compound; symmetry; case; expt.; method; remark; result
Hf3Zr5In2Bi2; Imm2; -; -; vdW-DF3-opt1; -; mean density of states in a window of roughly ±0.4 eV centred on E_F 0.851 states/eV per atom
Cu3Sc3SiSe8; P-4; -; -; PBEsol; -; m_e* 0.50 m_e
Pt3TeS4Se; -; two-dimensional structure; -; r2SCAN; -; "unit-cell edge length a 6.296 Å; height difference Δz between the highest and lowest atoms 2.746 Å"
Ba2Mg5Ag5; Pmmm; -; -; PBEsol; -; cell volume per atom 24.0 Å3/atom
Ga3Al4N7; C2/m; Hg substituting for Al (site 2 of 2), 1 in 16; -; HSE06; doubtful: it includes the strain energy of another functional's geometry; ΔE_sub 8.98 eV
Sc4ZnS2; P21/m; N substituting for S, 1 in 8; -; PET-MAD-S 1.6 (machine-learned potential); -; ΔE_sub 0.37 eV
La2CuSi; R3m; -; -; PET-OMAD-S (machine-learned potential); doubtful: it relaxed to a cell whose proportions differ from the given one's by over 8%; "shear modulus (VRH average) 28.82 GPa; E_VRH 74.73 GPa; elastic modulus C11 123.7 GPa; elastic modulus C12 50.09 GPa; elastic modulus C13 39.89 GPa; elastic modulus C33 70.01 GPa"
L12 Pt3Sn; Pm-3m; (311) surface, 4.8 Å film; -; PBEsol; -; vacuum work function 5.01 eV
Ta2VIr3Rh3Co3; P-1; -; -; SevenNet-l3i5 (machine-learned potential); -; bulk modulus K 261 GPa
B-tantala(001) surface; -; thickness t = 8.0 Å; Ta2O5 (phase not stated): electron affinity 3.3 eV; HSEsol; -; CBM depth below vacuum 5.10 eV
Ba5Mg4Ga; P4/mmm; -; -; r2SCAN; -; cell volume per atom 40.1 Å3/atom
BaFe2H6(10-11) surface; P6/mmm; thickness t = 6.2 Å; -; HSE06; -; total magnetic moment per atom 0.60 μB per atom
Rh8Pt(110) surface; I4/mmm; thickness t = 11.4 Å; -; r2SCAN+SOC; -; vacuum work function 5.13 eV
Ba3Al2Sn3; P21/m; neutral Sn-on-Al antisite, 32-atom cell, from the pure elements; -; r2SCAN; -; energy of formation 0.00 eV
HfZrTiN3; P-6m2; substitutional C impurity at the N site (next to 3 Hf, 2 N and 3 Ti), site fraction 1/24; -; HSE06; -; mean density of states in a window of roughly ±0.4 eV centred on E_F 0.215 states/eV per atom
LaRh2Si2; I4/mmm; -; -; PET-MAD-S 1.6 (machine-learned potential); -; formation energy from the elements -1.16 eV/atom
WTiC2; Pmm2; -; -; r2SCAN; -; mean density of states in a window of roughly ±0.4 eV centred on E_F 0.694 states/eV per atom
MgIrZn; -; (110)-cut slab, ~9 Å thick; -; PBEsol; -; vacuum work function 4.45 eV
Sc3ZrO; Pm-3m; neutral O vacancy defect, 35 atoms/cell; -; HSE06; -; mean density of states in a window of roughly ±0.4 eV centred on E_F 1.015 states/eV per atom
Mn5Si3-type Y5Si3; -; substitutional Ti impurity at the Y site (15-fold site), site fraction 1/20; -; r2SCAN; -; ΔE_sub 1.39 eV
Y6CSe5; C2/m; (010) surface, 17.8 Å film; -; HSE06; doubtful: it includes the strain energy of another functional's geometry; surface energy 0.83 J/m2
Rb2Ag2SeTe; P-6m2; Pt substituting for Ag (next to 3 Te), 1 in 8; -; TM; doubtful: it includes the strain energy of another functional's geometry; ΔE_sub 0.51 eV
ordered In0.2Ga0.8Sb; Imm2; -; -; GW (G₀W₀@r2SCAN); doubtful; "index of refraction at 589 nm 4.647; k (589 nm) 0.744"
SrCu3; P63/mmc; -; -; PET-MAD-S 1.6 (machine-learned potential); -; bulk modulus K 60 GPa